* the reactant complex of the gas-phase protolysis Pt(CH3O)(CH3)2Cp + CH3OH → Pt(CH3O)2(CH3)Cp + CH4, singlet: ωB97X-D3(BJ) entropy at 298 K and 1 bar relative to the separated reactants -149.0 J/(mol K), total Hirshfeld charge on the first reactant's atoms 0.11 e
* amorphous In-Ga oxide (In:Ga = 1:1), Ga atom (bonded to 4 O; 3.70 Å from the defect) at an O vacancy holding one H (charge +1; as H on metal; the missing O was bonded to 3 Ga; nearest metals Ga at 1.7 Å, Ga at 2.0 Å, Ga at 2.3 Å, Ga at 3.3 Å and In at 3.5 Å): HSE06 on r²SCAN geometries (remark: such values missed their lab check; a learned potential made the glass) quadrupole coupling C_Q of ⁷¹Ga 16.9 MHz
* an extra Ca atom in amorphous Zn2SiO4, charge 0, mean over cells' lowest sites: PBEsol on r²SCAN geometries (remark: not checked against measurements; a learned potential made the glass; charge or spin leaves the guest in some cells; the glass settled further in some cells) solution energy (against bulk Ca) -3.18 eV, solution energy (against a free Ca atom) -5.29 eV
* water-solvated [Hf(C6H10NO4)(OH)(H2O)2] complex, distorted capped trigonal prismatic, singlet, ligand bound by 2 alcohol O, 1 amine N and 1 carboxyl O; ligand, in any protonation state: bicinate: B3LYP-D4/C-PCM with no outer waters longest bond length from Hf to water 2.352 Å
* gaseous NiF(OH), name: fluoro(hydroxo)nickel: G0W0@ωB97X-D3(BJ)//ωB97X-D3(BJ) (remark: not checked against measurements) binding energy of occupied level 7 (counted from the highest, with levels of like energy grouped) 13.8 eV, binding energy of occupied level 8 (counted from the highest, with levels of like energy grouped) 14.0 eV, binding energy of occupied level 9 (counted from the highest, with levels of like energy grouped) 14.1 eV, binding energy of occupied level 10 (counted from the highest, with levels of like energy grouped) 15.1 eV, binding energy of occupied level 11 (counted from the highest, with levels of like energy grouped) 15.3 eV, binding energy of occupied level 12 (counted from the highest, with levels of like energy grouped) 16.0 eV
* reaction CH3OH* + F* → CH3O* + HF* on the Pt(111) surface: harmonic transition-state theory on r²SCAN+rVV10//rev-vdW-DF2 (remark: the same calculation in rev-vdW-DF2 missed its lab check on barriers) log10 of the backward rate constant in s⁻¹ (300 °C, per site at unit coverages) 11.2
* bare RuO2(110) surface, ordered monolayer of the thiol C8H18S (R-SH → RS* + H*, R = octyl, H* on a surface anion), 3.4 × 10¹⁴ molecules/cm², 2 per cell: r²SCAN+rVV10 on rev-vdW-DF2 geometries (remark: not checked against measurements; r2SCAN+rVV10's magnetism here may be an artefact; without spin, though the layer may be magnetic) reaction energy per molecule (from the uncoated surface and the gas, negative if favourable) -2.84 eV
* amorphous InGaZnO4 capped with amorphous SiO2, Zn atom (bonded to 4 O at 1.93 to 2.18 Å; 5.1 Å from the defect's centre; 2.1 Å into the amorphous SiO2 from the interface) at an O vacancy with added H (charge +3; 3.0 Å into the amorphous InGaZnO4 from the interface) in a stack: HSE06 ΔSCF (remark: atoms' shifts narrowly missed their lab check; one small model of the interface; includes a wider rearrangement of the stack; an unsure alignment; atoms move off their sites; the passivant doesn't stay bonded at the defect) core-level Zn 2p binding-energy shift (relative to the same atom without the defect) 2.74 eV
* La:ZrO2 in the antipolar Pbca phase, 12.5 cation% La, with compensating V_O on 3.12% of O sites, in-plane cell vectors of the polar phase's (111) plane scaled by 0% biaxial strain, own orientation of lowest energy, one special quasi-random Zr28La4O62 cell: r²SCAN+rVV10 effective coordination number of La 7.1, mean bond length of La 2.427 Å, effective coordination number of Zr 6.6, mean bond length of Zr 2.147 Å, effective coordination number of O 3.3, mean bond length of O 2.162 Å
* hydroxylated m-ZrO2(001) [7.5 bridging OH nm⁻², 3.7 OH nm⁻² → F], reaction OH(surface) + 1/2 F2(g) → F(surface) + 1/2 O2(g) + 1/2 H2(g), 1.07 nm^2 surface supercell: rev-vdW-DF2//r²SCAN+rVV10 (remark: not checked against measurements) mean reaction energy (from zero up to this coverage) -0.73 eV
* ZnO(0001) (wurtzite, hydroxylated, 5.6 bridging OH/nm²), Cl atom (bonded to Zn of the surface) of the adsorbed product of the step O-SnCl3* + H2O → O-SnCl2(OH)* + HCl (earlier: SnCl4 binds at O-H and loses Cl as HCl), θ = 0.92 nm⁻²: r²SCAN ΔSCF on r²SCAN+rVV10 geometries (remark: not checked against measurements; the slab has an unscreened polarization field; the product may have lower forms) core-level Cl 2p3/2 binding-energy shift (relative to Cl bonded to Sn in gaseous SnCl4) -4.81 eV, initial-state part of the Cl 2p3/2 shift (relative to Cl bonded to Sn in gaseous SnCl4) -3.43 eV, final-state (screening) part of the Cl 2p3/2 shift (relative to Cl bonded to Sn in gaseous SnCl4) -1.38 eV
* HfZrO4 (Pc), Y on Zr's site, net spin 1 μB at charge 0 and 0 μB at charge -1: HISS (remark: the same atoms are lower as another defect; the carrier changes its orbital on the way; the host also self-traps holes; from an extrapolated curve; such barriers missed their lab check, and real ones can be far lower) classical capture barrier from the configuration-coordinate curves (hole capture at charge -1) 0.01 eV